Computed values

A-lanthana, H interstitial defect (H_i), charge +1, Cs symmetry, local vibrational mode: the highest of 3, mainly a stretch of O-H / DFT (r2SCAN) (remark: the structure may be metastable in r2SCAN) / fractional contribution of the defect's hydrogen atom to the kinetic energy of the mode: 0.94 / modal KE fraction (O neighbour, 0.97 Å from defect H): 0.06 / inclination to the c axis of the motion of the hydrogen atom in the defect: 35 °
4H-silicon carbide (P63mc, hexagonal), C self-interstitial complexed with a B-on-Si substitution (C_i–B_Si), 4H polytype, charge 0, Cs symmetry, local vibrational mode: the 2nd highest of 5 / DFT (r2SCAN) / fractional contribution of the defect's boron atom to the kinetic energy of the mode: 0.49 / greater of the fractional contributions to the mode kinetic energy from the 2 C neighbours 1.58 Å away from the B of the defect: 0.22 / lesser of the fractional contributions to the mode kinetic energy from the 2 C neighbours 1.58 Å away from the B of the defect: 0.21 / inclination to the c axis of the motion of the boron atom in the defect: 90 °
HfO2 (Pca21), C on O's site next to interstitial H, charge -1, at a 4-fold site of O, C1 symmetry, local vibrational mode: the 3rd highest of 3 / DFT (r2SCAN) (remark: may lie within the host's longitudinal optical band) / fractional contribution of the defect's carbon atom to the kinetic energy of the mode: 0.52 / fractional contribution of the defect's hydrogen atom to the kinetic energy of the mode: 0.22 / modal KE fraction (O neighbour, 2.65 Å from defect C): 0.04 / modal KE fraction (O neighbour, 2.60 Å from defect C): 0.02
InGaZnO4 (P2/m), vacancy of Ga next to interstitial H, Ga and Zn ordered in rows, charge -2, Cs symmetry, local vibrational mode: the 3rd highest of 3, a bend or wag of H across its bond to O / DFT (r2SCAN) / fractional contribution of the defect's hydrogen atom to the kinetic energy of the mode: 0.86 / modal KE fraction (O neighbour, 0.98 Å from defect H): 0.10
zinc blende SiGe, C interstitial defect (C_i), an ordered alloy, charge 0, C2v symmetry, local vibrational mode: the highest of 3 / DFT (r2SCAN) / fractional contribution of the defect's carbon atom to the kinetic energy of the mode: 0.83 / greater of the fractional contributions to the mode kinetic energy from the 2 Si neighbours 1.79 Å away from the C of the defect: 0.09 / lesser of the fractional contributions to the mode kinetic energy from the 2 Si neighbours 1.79 Å away from the C of the defect: 0.09 / angle between ⟨110⟩ and the displacement of the defect C atom: 0 °
α-Al2O3 (R-3c), C on Al's site next to Zr on Al's site, charge +2, C3 symmetry, local vibrational mode: the highest of 2, 2-fold degenerate / DFT (r2SCAN) / fractional contribution of the defect's carbon atom to the kinetic energy of the mode: 0.75 / kinetic energy distribution (KED) fraction for the most strongly contributing of 3 O atoms located 1.30 Å from the defect C: 0.08 / proportion of the vibrational mode's kinetic energy carried by an O neighbour 1.30 Å away from the C of the defect (2nd greatest share of 3 such neighbours): 0.07 / proportion of the vibrational mode's kinetic energy carried by an O neighbour 1.30 Å away from the C of the defect (3rd greatest share of 3 such neighbours): 0.07
alpha-quartz silicon dioxide, Cu interstitial defect complexed with a B-on-Si substitution (Cu_i–B_Si), charge 0, C1 symmetry, local vibrational mode: the highest of 4, mostly of atoms other than the defect's B, in a phonon gap / DFT (r2SCAN) / mode kinetic energy fraction on the 3rd-largest contributor of 3 nearby Si atoms: 0.03
2H-tungsten diselenide, Nb-on-W substitution complexed with a N-on-Se substitution (Nb_W–N_Se), 2H polytype, at the measured lattice, charge 0, Cs symmetry, local vibrational mode: the 3rd highest of 3 / DFT (r2SCAN) / fractional contribution of the defect's nitrogen atom to the kinetic energy of the mode: 0.97 / inclination to the c axis of the motion of the nitrogen atom in the defect: 86 °
monoclinic zirconium dioxide (P21/c, monoclinic), Mg-on-Zr substitution complexed with a C-on-O substitution (Mg_Zr–C_O), charge +4, at a 3-fold site of O, C1 symmetry, local vibrational mode: the highest of 3 / DFT (r2SCAN) / fractional contribution of the defect's carbon atom to the kinetic energy of the mode: 0.72 / modal KE fraction (O neighbour, 1.26 Å from defect C): 0.18 / modal KE fraction (O neighbour, 1.27 Å from defect C): 0.09
β-Si3N4 (P63/m), C on N's site next to C on Si's site, charge 0, Cs symmetry, local vibrational mode: the 3rd highest of 3, in a phonon gap / DFT (r2SCAN) (remark: may lie within the host's longitudinal optical band) / fraction of the mode's kinetic energy on the defect C atom nearest to N: 0.23 / kinetic energy distribution (KED) fraction for the most strongly contributing of 3 N atoms located 1.55 Å from the defect C: 0.21 / mode kinetic energy fraction on the defect C closest to C: 0.12 / proportion of the vibrational mode's kinetic energy carried by an N neighbour 1.55 Å away from the C of the defect (2nd greatest share of 3 such neighbours): 0.06 / proportion of the vibrational mode's kinetic energy carried by an N neighbour 1.55 Å away from the C of the defect (3rd greatest share of 3 such neighbours): 0.05 / greater of the fractional contributions to the mode kinetic energy from the 2 Si neighbours 1.86 Å away from the C of the defect: 0.05
silicon, O interstitial defect complexed with Pt at a substitutional site (O_i–Pt_Si), charge -1, Cs symmetry, local vibrational mode: the highest of 2, an asymmetric Si-O-Si stretch / DFT (r2SCAN) / fractional contribution of the defect's oxygen atom to the kinetic energy of the mode: 0.81 / fraction of the mode's kinetic energy on a Si atom 1.61 Å from the defect's O atom: 0.11 / fraction of the mode's kinetic energy on a Si atom 1.62 Å from the defect's O atom: 0.08 / angle between ⟨111⟩ and the displacement of the defect O atom: 1 °
gallium(III) nitride, Ga monovacancy complexed with a B-on-Ga substitution (V_Ga–B_Ga), charge -3, C1 symmetry, local vibrational mode: the 6th highest of 6 found about its light atoms, in a phonon gap / DFT (r2SCAN) (remark: the defect has a further local mode, which wasn't calculated; further local modes may be missing) / fractional contribution of the defect's boron atom to the kinetic energy of the mode: 0.34 / modal KE fraction (N neighbour, 1.73 Å from defect B): 0.32 / fraction of the mode's kinetic energy on an N atom 1.70 Å from the defect's B (larger fraction of 2 such atoms): 0.10 / kinetic energy distribution (KED) fraction for the more weakly contributing of 2 N atoms located 1.70 Å from the defect B: 0.07 / modal KE fraction (N neighbour, 1.51 Å from defect B): 0.02 / inclination to the c axis of the motion of the boron atom in the defect: 30 °
diamond-cubic Ge (Fd-3m), vacancy of Ge next to interstitial H, at the measured lattice, charge -3, C3v symmetry, local vibrational mode: the highest of 2, mainly a stretch of Ge-H / DFT (r2SCAN) (remark: the cell may be too small) / fractional contribution of the defect's hydrogen atom to the kinetic energy of the mode: 0.99 / angle between ⟨111⟩ and the displacement of the defect H atom: 0 °
zinc(II) oxide, H interstitial defect complexed with a Na-on-Zn substitution (H_i–Na_Zn), charge 0, Cs symmetry, local vibrational mode: the 4th highest of 4, mostly of atoms other than the defect's H, in a phonon gap / DFT (r2SCAN) / modal KE fraction (O neighbour, 0.97 Å from defect H): 0.63 / kinetic energy fraction of the mode localized on a Na atom near the defect: 0.18 / fractional contribution of the defect's hydrogen atom to the kinetic energy of the mode: 0.04
bixbyite indium(III) oxide (Ia-3, cubic), C-on-O substitution (C_O), charge +2, C1 symmetry, local vibrational mode: the 3rd highest of 3 / DFT (r2SCAN) / modal KE fraction (O neighbour, 1.27 Å from defect C): 0.41 / modal KE fraction (O neighbour, 1.30 Å from defect C): 0.40 / fractional contribution of the defect's carbon atom to the kinetic energy of the mode: 0.18
2H-molybdenum disulphide (P63/mmc, hexagonal), Ta-on-Mo substitution complexed with an O-on-S substitution (Ta_Mo–O_S), 2H polytype, at the measured lattice, charge -1, Cs symmetry, local vibrational mode: the 2nd highest of 3 / DFT (r2SCAN) (remark: may lie within the host's longitudinal optical band) / fractional contribution of the defect's oxygen atom to the kinetic energy of the mode: 0.89 / greater of the fractional contributions to the mode kinetic energy from the 2 Mo neighbours 2.08 Å away from the O of the defect: 0.03 / lesser of the fractional contributions to the mode kinetic energy from the 2 Mo neighbours 2.08 Å away from the O of the defect: 0.03 / inclination to the c axis of the motion of the oxygen atom in the defect: 84 °
hafnon (hafnium orthosilicate), Si-on-Hf antisite defect (Si_Hf), charge 0, Cs symmetry, local vibrational mode: the highest of 4, mostly of atoms other than the defect's Si, in a phonon gap / DFT (r2SCAN) (remark: the structure may be metastable in r2SCAN) / modal KE fraction (O neighbour, 1.74 Å from defect Si): 0.12 / mode kinetic energy fraction on the top contributor of 3 nearby Si atoms: 0.10 / fraction of the mode's kinetic energy on an O atom 1.79 Å from the defect's Si (larger fraction of 2 such atoms): 0.09 / fractional contribution to the mode kinetic energy from one Si neighbor 2.55 Å from the defect's Si: 0.08 / kinetic energy distribution (KED) fraction for the more weakly contributing of 2 O atoms located 1.79 Å from the defect Si: 0.08 / modal KE fraction (O neighbour, 1.89 Å from defect Si): 0.06
beta-gallium(III) oxide, Ge-on-Ga substitution complexed with a C-on-O substitution (Ge_Ga–C_O), charge -1, at a 4-fold site of O and a 4-fold site of Ga, Cs symmetry, local vibrational mode: the only one, mainly a stretch of Ge-C / DFT (r2SCAN) / fractional contribution of the defect's carbon atom to the kinetic energy of the mode: 0.89 / fraction of the mode's kinetic energy on a Ge atom 1.81 Å from the defect's C atom: 0.05
aluminum nitride, O-on-N substitution complexed with a B-on-Al substitution (O_N–B_Al), charge +1, Cs symmetry, local vibrational mode: the 2nd highest of 2 / DFT (r2SCAN) (remark: may lie within the host's longitudinal optical band) / fractional contribution of the defect's boron atom to the kinetic energy of the mode: 0.57 / kinetic energy distribution (KED) fraction for the most strongly contributing of 3 N atoms located 1.53 Å from the defect B: 0.11 / proportion of the vibrational mode's kinetic energy carried by an N neighbour 1.53 Å away from the B of the defect (2nd greatest share of 3 such neighbours): 0.09 / proportion of the vibrational mode's kinetic energy carried by an N neighbour 1.53 Å away from the B of the defect (3rd greatest share of 3 such neighbours): 0.03 / inclination to the c axis of the motion of the boron atom in the defect: 28 °
carbon (Fd-3m, cubic), C self-interstitial complexed with Si at a substitutional site (C_i–Si_C), charge -2, Cs symmetry, local vibrational mode: the highest of 2, mainly a stretch of C-C / DFT (r2SCAN) / fractional contribution of the defect's carbon atom to the kinetic energy of the mode: 0.57 / fractional contribution to the mode kinetic energy from one C neighbor 1.32 Å from the defect's C: 0.37 / fractional contribution to the mode kinetic energy from one C neighbor 1.38 Å from the defect's C: 0.04 / angle between ⟨100⟩ and the displacement of the defect C atom: 25 °
C-type yttria, H interstitial defect (H_i), charge -1, C3 symmetry, local vibrational mode: the highest of 2, 2-fold degenerate / DFT (r2SCAN) / fractional contribution of the defect's hydrogen atom to the kinetic energy of the mode: 0.97
HZO (Pc, monoclinic), O self-interstitial complexed with a H interstitial defect (O_i–H_i), polar orthorhombic phase, Hf and Zr in alternate (001) planes, charge -3, C1 symmetry, local vibrational mode: the highest of 4 / DFT (r2SCAN) / fractional contribution of the defect's hydrogen atom to the kinetic energy of the mode: 0.98